r2SCAN+SOC gives Al3Zn2Sn in P4/mmm an atomic volume of 17.5 Å^3/atom.